Within PBEsol, InAl3P4 [Pm] is found to have a hole mass (harmonic mean over directions) of 0.366 m_e.

GeSi₂N₄ [Pm, No. 6] (-1.2% biaxial strain in the (001) plane) was studied in GFN1-xTB (tight binding), where its hole mass (harmonic mean over directions) equals 2.108 m_e, its energy relative to the unstrained cell equals 2.940 meV/atom and its mean in-plane stress, positive in tension equals -3.349 GPa.

ordered AlP₀.₇₅As₀.₂₅ [I4̄2m, No. 121] was studied in LDA, where its hole mass (harmonic mean over directions) equals 0.317 m_e, its shear modulus (Hill average) equals 47.71 GPa, its Young's modulus (Hill average) equals 120.6 GPa, its elastic constant C11 equals 128.2 GPa and its elastic constant C12 equals 63.37 GPa.

Zn₇S₆Se [Imm2, No. 44] was studied in LDA, where its hole mass (harmonic mean over directions) equals 0.377 m_e.

Si₂ZrO₆ [Immm, No. 71] was studied in r2SCAN (remark: doubtful), where its hole mass (harmonic mean over directions) equals 3.348 m_e.

monoclinic GaAlO₃ (+3% uniaxial strain along [010]) was studied in PBE, where its hole mass (harmonic mean over directions) equals 5.491 m_e, its energy relative to the unstrained cell equals 7.529 meV/atom and its uniaxial stress, positive in tension equals 7.727 GPa.

Within PBE+D3(BJ), ordered Mg₀.₁₂₅Hg₀.₁₂₅Zn₀.₇₅S [P3m1, No. 156] is found to have a hole mass (harmonic mean over directions) of 0.538 m_e.

Within LDA, Na₂H₂OTe [Pm, No. 6] is found to have a hole mass (harmonic mean over directions) of 0.962 m_e.

CdHg₂Te₃ [C2, No. 5] was studied in PBE+D3(BJ), where its hole mass (harmonic mean over directions) equals 0.524 m_e.

Within PBE, SnSi4C5 [R3m] is found to have a hole mass (harmonic mean over directions) of 0.593 m_e.

InPO₃ [R3m, No. 160] was studied in optB88-vdW, where its hole mass (harmonic mean over directions) equals 0.763 m_e.

ordered PbS₀.₂₅Se₀.₂₅Te₀.₅ [Pmm2, No. 25] (+1.6% biaxial strain in the (001) plane) was studied in PBE, where its hole mass (harmonic mean over directions) equals 0.134 m_e, its energy relative to the unstrained cell equals 4.052 meV/atom and its mean in-plane stress, positive in tension equals 1.238 GPa.

Within PBE, BaPbTiSnO₆ [P4₂/mmc, No. 131] (-1.6% uniaxial strain along [001]) (remark: doubtful) is found to have a hole mass (harmonic mean over directions) of 1.685 m_e.

Within PBEsol, CsLiSnN₂ [P4̄m2, No. 115] (+0.5% biaxial strain in the (001) plane) is found to have a hole mass (harmonic mean over directions) of 1.523 m_e, an energy relative to the unstrained cell of 0.308 meV/atom and a mean in-plane stress, positive in tension of 0.645 GPa.

Within AM05, LuYAl₂O₆ [Imm2, No. 44] is found to have a hole mass (harmonic mean over directions) of 0.989 m_e.

Sn3Si3N8 [Pm] (-1.2% biaxial strain in the (010) plane) was studied in r2SCAN (remark: doubtful), where its hole mass (harmonic mean over directions) equals 2.506 m_e.

Within LDA, SiS2-type beryllium chloride is found to have a hole mass (harmonic mean over directions) of 3.022 m_e.

Within r2SCAN, LuScSi₂O₇ [C2, No. 5] (+3.6% shear strain between [010] and [001]) (remark: doubtful) is found to have a hole mass (harmonic mean over directions) of 2.988 m_e.

Within PW91+SOC, rock-salt RbBr [Fm-3m] (at 2 GPa) is found to have a hole mass (harmonic mean over directions) of 1.174 m_e.

Within PBE, RbLiTa2O6 [R3m] is found to have a hole mass (harmonic mean over directions) of 1.613 m_e.

MgZn₅O₆ [P31m, No. 157] (-2.25% biaxial strain in the (0001) plane, other dimensions held) was studied in optB88-vdW, where its hole mass (harmonic mean over directions) equals 0.605 m_e.

Within AM05, ordered Si₀.₂₅Ge₀.₇₅C [P4̄3m, No. 215] (+2% uniaxial strain along [001], other dimensions held) is found to have a hole mass (harmonic mean over directions) of 0.466 m_e.

Within r2SCAN+D4, Mg₂CdZn₃O₆ [P3m1, No. 156] (+2.4% biaxial strain in the (11-20) plane) is found to have a hole mass (harmonic mean over directions) of 1.166 m_e.

A 2D sheet of SnHgSe₂ was studied in PBEsol, where its hole mass (harmonic mean over directions) equals 0.725 m_e.

ordered Mo₀.₅W₀.₅O₂ [P6̄m2, No. 187] was studied in revTPSS, where its hole mass (harmonic mean over directions) equals 0.496 m_e.

TiSn₄S₁₀ [P3̄m1, No. 164] was studied in PBE+D3(BJ), where its hole mass (harmonic mean over directions) equals 1.300 m_e.

HfTiO4 [Pnc2] was studied in PBEsol, where its hole mass (harmonic mean over directions) equals 1.642 m_e.

Within revPBE, MgZnSi2O6 [R3] (remark: doubtful) is found to have a hole mass (harmonic mean over directions) of 2.774 m_e.

yttrium tantalate (YTaO₄) [P4̄m2, No. 115] was studied in PBEsol, where its hole mass (harmonic mean over directions) equals 1.314 m_e.

AlB₂N₂Sb [Cm, No. 8] was studied in revPBE+D3(BJ) (remark: doubtful: it relaxed to a cell whose proportions differ from the given one's by over 8%), where its hole mass (harmonic mean over directions) equals 0.207 m_e.

Within rev-vdW-DF2, ordered AlTe₀.₂₅Se₀.₃₇₅S₀.₃₇₅ [Cm, No. 8] (-0.75% biaxial strain in the (100) plane) is found to have a hole mass (harmonic mean over directions) of 0.379 m_e, an energy relative to the unstrained cell of 0.969 meV/atom and a mean in-plane stress, positive in tension of -0.801 GPa.

Within WC, zinc-blende aluminum phosphide [F4̄3m, No. 216] (on the lattice of GaP) is found to have a hole mass (harmonic mean over directions) of 0.339 m_e.